DFT results

Compound; System; Theory; Average Be–As bond length (3 bonds of the defect Be, 64-site supercell, single k-point) [Å]
cubic AsGa; Be atom occupying a Ga lattice site adjacent to a missing As atom (BeGa–VAs), charge +2, C3v symmetry; RPBE at r2SCAN's lattice; 2.193